Calculated properties

* KSr$_{2}$Ca$_{2}$Pt$_{4}$Zn$_{2}$P$_{6}$ (space group P$\bar{3}$m1): DFT (r2SCAN) net magnetic moment 0.0 μB per atom
* BaCd4Se2S3 (space group P-4m2): r2SCAN+rVV10 net magnetic moment 0.0 μB per atom
* Rb2AgVSe4 (space group Ibam): r2SCAN+rVV10 net magnetic moment 0.0 μB per atom
* LiCaMgAlS$_{4}$ (space group Pc): DFT (PBEsol) net magnetic moment 0.0 μB per atom
* HoOs$_{3}$IrP$_{12}$ (space group R$\bar{3}$): DFT (r2SCAN) (remark: 4f moments left out) net magnetic moment 0.0 μB per atom
* Sr4Al7Ge16 (space group P-43n): DFT (r2SCAN) net magnetic moment 0.0 μB per atom
* NaCdSb (space group Pbca): DFT (r2SCAN) net magnetic moment 0.0 μB per atom
* K$_{6}$O (space group P$\bar{3}$m1): DFT (r2SCAN) net magnetic moment 0.0 μB per atom
* Mg$_{9}$Be$_{6}$O$_{4}$N$_{7}$F (space group P1): hybrid DFT (HSE06) net magnetic moment 0.0 μB per atom
* YRu$_{2}$Si$_{2}$ (space group I4/mmm): r2SCAN+rVV10 net magnetic moment 0.0 μB per atom
* Fe$_{2}$IrB (space group I$\bar{4}$): DFT (r2SCAN) net magnetic moment 1.5 μB per atom
* In2Te3S2 (space group C2/m): r2SCAN+rVV10 net magnetic moment 0.0 μB per atom
* Ti$_{5}$ReOs$_{4}$ (space group R$\bar{3}$m): DFT (r2SCAN) net magnetic moment 0.0 μB per atom
* K$_{2}$WOF$_{6}$ (space group Cm): r2SCAN+U+rVV10 net magnetic moment 0.0 μB per atom
* IrSi3As3 (space group Cm): DFT (r2SCAN) net magnetic moment 0.0 μB per atom
* Ni3Ga2Si (space group P6/mmm): DFT (r2SCAN) net magnetic moment 0.0 μB per atom
* Hf$_{2}$BeB$_{3}$ (space group P$\bar{6}$m2): DFT (r2SCAN) net magnetic moment 0.0 μB per atom
* ZnTe (space group F$\bar{4}$3m): r2SCAN+rVV10 net magnetic moment 0.0 μB per atom
* Pd$_{2}$S (space group P4$_{2}$/nnm): DFT (r2SCAN) net magnetic moment 0.0 μB per atom
* MgZnNb2N4 (space group R3m): DFT (r2SCAN) net magnetic moment 0.0 μB per atom
* Hg$_{2}$GaSCl$_{2}$ (space group C2/m): HSEsol net magnetic moment 0.0 μB per atom
* K$_{4}$Cu$_{3}$O$_{2}$(BO$_{3}$) (space group Pnma): r2SCAN+U net magnetic moment 0.0 μB per atom
* Rh$_{4}$Pd$_{6}$CdSi$_{5}$ (space group Pm): DFT (r2SCAN) net magnetic moment 0.0 μB per atom
* Zr$_{2}$CuGa$_{3}$ (space group Cm): DFT (r2SCAN) net magnetic moment 0.0 μB per atom
* YSbO$_{3}$ (space group R$\bar{3}$): hybrid DFT (HSE06) net magnetic moment 0.0 μB per atom
* Ba$_{2}$YFeO$_{6}$ (space group Fm$\bar{3}$m): r2SCAN+U net magnetic moment 0.0 μB per atom
* LuCuO$_{2}$ (space group P6$_{3}$/mmc): DFT (r2SCAN) net magnetic moment 0.0 μB per atom
* MgCd$_{3}$Si$_{4}$P$_{8}$ (space group P1): HSEsol net magnetic moment 0.0 μB per atom
* Al4W3Re2O21 (space group Pc): DFT (r2SCAN) net magnetic moment 0.0 μB per atom
* K2MgSb (space group Cmcm): DFT (r2SCAN) (remark: the magnetic order is undecided) net magnetic moment 0.2 μB per atom
* W$_{3}$BS$_{8}$ (space group Pmc2$_{1}$): r2SCAN+rVV10 net magnetic moment 0.0 μB per atom
* TlBi2AuTe4 (space group #166): r2SCAN+rVV10 net magnetic moment 0.0 μB per atom